Simulation summary

[SevenNet-0 (machine-learned potential)] tetragonal SnO (remark: doubtful: it includes the strain energy of another functional's geometry): E − E(Cmc21) = -111.3 meV/atom